DFT results

Task: estimate the LDA result for wurtzite AlN co-doped with Zn (16.7% of cation sites) and Ti (16.7% of cation sites) ((0001) growth plane, -1% biaxial strain, disorder represented by a single quasi-random Al₃₂Zn₈Ti₈N₄₈ supercell) (remark: not checked against measurements).
Answer: a lattice parameter 3.111 angstrom and c lattice parameter 5.029 angstrom

Q: What does PBEsol give for wurtzite GaN co-doped with Ca (8.33% of cation sites) and Hf (8.33% of cation sites) ((0001) growth plane, 0% biaxial strain, disorder represented by a single quasi-random Ga₄₀Ca₄Hf₄N₄₈ supercell) (remark: not checked against measurements)?
A: The longitudinal sound velocity v_33^D is 6.87 km/s.